First-principles data

| compound | case | functional | remark | shortest distance from the molecule's N to the surface's Ta [Å] | shortest distance from the molecule's Mo to the surface's O [Å] | elongation of the molecule's most stretched Mo-N bond on adsorption [%] | net Bader charge of the adsorbed molecule [e] |
|---|---|---|---|---|---|---|---|
| amorphous Ta$_2$O$_5$ film surface with an areal OH density of 4.7/nm² | bis(tert-butylimido)bis(dimethylamido)molybdenum adsorbed, 1.27 nm² cell | r2SCAN+rVV10 | a lower, reacted state exists; crowded by its periodic images; one patch of a glass that a learned potential made; the slab has a lower form | 2.17 | 2.21 | 15 | 0.18 |